Calculated properties

Crystal & Symmetry & Theory & Remark & Energy of formation [eV/atom] \\
\hline
Ti2RuNiBi2 & I-42d & revTPSS & doubtful: it includes the strain energy of another functional's geometry & -0.26 \\
potassium molybdenum telluride KMo3Te3 & P63/m, #176 & DFT-PBEsol & - & -0.48 \\
Rh4PtGa5 & P4/mmm & GAM & doubtful: it includes the strain energy of another functional's geometry & -0.93 \\
Ta3Nb2Au intermetallic & P4/mmm, #123 & r2SCAN+SOC & - & -0.05 \\
CdSb4Sn2Sr2Zn & Cm, #8 & MS-PBEl & doubtful: it includes the strain energy of another functional's geometry & -0.41 \\
vanadium tin sulfide V2Sn3S10 & C2/m, #12 & HSE06+D3(BJ) & doubtful: it includes the strain energy of another functional's geometry & -0.77 \\
Mg4GaSn5 intermetallic & P4/mmm, #123 & BEEF-vdW & doubtful: it includes the strain energy of another functional's geometry & -0.05 \\
Ta2V4FeIr intermetallic & Pm, #6 & DFT-HSE06 & - & -0.16 \\
AgCuHPS4 & P1, #1 & DFT-r2SCAN & - & -0.28 \\
cubic AgBiCs2I6 & - & PET-MAD-S 1.6 (machine-learned potential) & - & -1.16 \\
calcium mercury zinc sulfide Ca2Hg2Zn3S7 & Cm, #8 & optB88-vdW & doubtful: it includes the strain energy of another functional's geometry & -1.14 \\
H8SeSr8Te3 & C2/m, #12 & SCAN & doubtful: it includes the strain energy of another functional's geometry & -1.20 \\
Ge2SiTi3Zr3 & P-62m, #189 & MS-B86bl & doubtful: it includes the strain energy of another functional's geometry & -0.83 \\
Zr3RuLiZn & I4/mmm & DFT-r2SCAN & - & -0.25 \\
AsCNbZr & P-3m1, #164 & PET-OMat-S (machine-learned potential) & - & -0.84 \\
Al2MgPdPt2Zr3 & Amm2, #38 & BEEF-vdW & - & -0.81 \\
C2N2NbZr3 & P-6m2, #187 & r2SCAN+D3(BJ) & - & -1.38 \\
vanadium nickel germanide VNiGe & Pnma, #62 & DFT-PBEsol & - & -0.40 \\
Ag2AsCuO4 & P1, #1 & DFT (LDA) & doubtful: it includes the strain energy of another functional's geometry & -0.82 \\
hafnium titanium carbide Hf4Ti4C5 & R3m, #160 & DFT-r2SCAN & - & -0.88 \\
ZrCr2Al4 & I4/mmm & r2SCAN-L & doubtful: it includes the strain energy of another functional's geometry & -0.28 \\
Ti5In6 intermetallic & Immm, #71 & r2SCAN+D3(BJ) & - & -0.19 \\
tin cadmium mercury selenide Sn4Cd3HgSe8 & R3m, #160 & BEEF-vdW & - & -0.32 \\
NbRuCo intermetallic & P63/mmc, #194 & DFT-HSE06 & doubtful: it includes the strain energy of another functional's geometry & -0.11 \\
tungsten molybdenum carbide W3MoC4 & P-6m2, #187 & DFT-PBEsol & - & -0.24 \\
AsS2 & P21, #4 & DFT (LDA) & doubtful: it includes the strain energy of another functional's geometry & -0.17 \\
titanium selenide Ti3Se & Pm-3n, #223 & DFT-HSE06 & - & -0.38 \\
zirconium tantalum carbide ZrTaC2 & Pmmn, #59 & r2SCAN+rVV10 & doubtful: it includes the strain energy of another functional's geometry & -0.94 \\
Cd2P3PbSbSn & P1, #1 & DFT (LDA) & doubtful: it includes the strain energy of another functional's geometry & 0.05 \\
Co5Ga intermetallic & C2/m, #12 & DFT-r2SCAN & - & -0.05 \\
Nb4VIr5 intermetallic & P4/mmm, #123 & DFT (LDA) & doubtful: it includes the strain energy of another functional's geometry & -0.53 \\
Ba2NiZn intermetallic & R3m, #160 & r2SCAN-L & doubtful: it includes the strain energy of another functional's geometry & -0.16 \\